Simulation summary

At the PBEsol level, Ti2ZrCN2 (space group I4/mmm) shows a DOS within ~0.2 eV of E_F of 0.380 states/eV per atom, a polycrystalline shear modulus in the Voigt-Reuss-Hill approximation of 187.0 GPa, a polycrystalline Young's modulus (Hill) of 454.4 GPa, an elastic tensor component C11 of 482.8 GPa, an elastic tensor component C12 of 164.4 GPa and an elastic tensor component C13 of 118.6 GPa.